Calculations on vanadium (V, which isn't a vacancy) on Mg's site in MgZn3Se4 [P-43m] (an ordered alloy) with DD-RSH-CAM (remark: this method missed its lab check on levels) yield a zero phonon line (electron capture at charge +1) of 1.81 eV, a relaxation energy (electron capture at charge +1) of 0.49 eV, a mean phonon energy (electron capture at charge +1) of 25 meV, a lower bound on the Huang Rhys factor (electron capture at charge +1) of 19.8, a classical barrier to nonradiative capture (electron capture at charge +1) of 0.90 eV and an emission peak if radiative (electron capture at charge +1) of 1.32 eV.
With r2SCAN with HSE06 band edges, we obtain for manganese on the germanium site (Mn_Ge) in α-quartz germanium dioxide (remark: this method missed its lab check on levels) a zero phonon line (electron capture at charge +1) of 3.02 eV, a relaxation energy (electron capture at charge +1) of 1.16 eV, a mean phonon energy (electron capture at charge +1) of 90 meV, a classical barrier to nonradiative capture (electron capture at charge +1) of 0.75 eV and an emission width at 300 K (electron capture at charge +1) of 0.78 eV.
With r2SCAN with HSE06 band edges, we obtain for rhodium on the zinc site (Rh_Zn) in MgZnO2 [Pmc21, orthorhombic] (ordered alloy) a zero phonon line (hole capture at charge 0) of 2.14 eV, a relaxation energy (hole capture at charge 0) of 1.12 eV and a classical barrier to nonradiative capture (hole capture at charge 0) of 0.23 eV.
Calculations on Co on Mo's site in 2H-MoSe2 [P63/mmc] with HSE06 hybrid DFT (remark: this method missed its lab check on levels) yield a zero phonon line (hole capture at charge -2) of 0.95 eV, a relaxation energy (hole capture at charge -2) of 0.13 eV, a mean phonon energy (hole capture at charge -2) of 22 meV, a lower bound on the Huang Rhys factor (hole capture at charge -2) of 6.1, a classical barrier to nonradiative capture (hole capture at charge -2) of 1.25 eV and an emission peak if radiative (hole capture at charge -2) of 0.82 eV.
With r2SCAN with HSE06 band edges, we obtain for Pd on Y's site in YAl3N4 [Cm] (an ordered alloy) a zero phonon line (hole capture at charge -1) of 2.05 eV, a relaxation energy (hole capture at charge -1) of 0.46 eV, a mean phonon energy (hole capture at charge -1) of 69 meV, a lower bound on the Huang Rhys factor (hole capture at charge -1) of 6.6, a classical barrier to nonradiative capture (hole capture at charge -1) of 1.40 eV and an emission width at 300 K (hole capture at charge -1) of 0.45 eV.
With r2SCAN+rVV10 with HSE06 band edges, we obtain for lanthanum on the molybdenum site (La_Mo) in alpha-molybdenum ditelluride (remark: the carriers may be the host's own; this method missed its lab check on levels) a zero phonon line (electron capture at charge 0) of 0.68 eV, a relaxation energy (electron capture at charge 0) of 0.09 eV, a mean phonon energy (electron capture at charge 0) of 18 meV, a lower bound on the Huang Rhys factor (electron capture at charge 0) of 4.8, a classical barrier to nonradiative capture (electron capture at charge 0) of 1.01 eV and an emission width at 300 K (electron capture at charge 0) of 0.16 eV.
With HSE06 hybrid DFT, we obtain for Pb on Al's site in InAl3As4 [P-43m] (an ordered alloy) (remark: this method missed its lab check on levels) a zero phonon line (hole capture at charge 0) of 1.41 eV, a relaxation energy (hole capture at charge 0) of 0.21 eV, a mean phonon energy (hole capture at charge 0) of 29 meV, a lower bound on the Huang Rhys factor (hole capture at charge 0) of 7.3, a classical barrier to nonradiative capture (hole capture at charge 0) of 1.72 eV and an emission peak if radiative (hole capture at charge 0) of 1.20 eV.
With r2SCAN+rVV10 with HSE06 band edges, we obtain for oxygen on the tellurium site (O_Te) in rhombohedral germanium telluride (remark: this method missed its lab check on levels) a zero phonon line (hole capture at charge -1) of 0.43 eV and a relaxation energy (hole capture at charge -1) of 0.44 eV.
With HSE06 hybrid DFT, we obtain for interstitial Pt in zinc-blende CdS [F-43m] (remark: a lower state may be missing; this method missed its lab check on levels) a zero phonon line (electron capture at charge +1) of 1.26 eV, a relaxation energy (electron capture at charge +1) of 0.42 eV, a mean phonon energy (electron capture at charge +1) of 30 meV, a lower bound on the Huang Rhys factor (electron capture at charge +1) of 14.3, a classical barrier to nonradiative capture (electron capture at charge +1) of 0.41 eV and an emission peak if radiative (electron capture at charge +1) of 0.83 eV.
With DD-RSH-CAM, we obtain for K on In's site in ZnInGaO4 [R3m] a zero phonon line (electron capture at charge 0) of 2.34 eV, a relaxation energy (electron capture at charge 0) of 1.23 eV, a mean phonon energy (electron capture at charge 0) of 43 meV, a lower bound on the Huang Rhys factor (electron capture at charge 0) of 28.4, a classical barrier to nonradiative capture (electron capture at charge 0) of 0.25 eV and an emission peak if radiative (electron capture at charge 0) of 1.11 eV.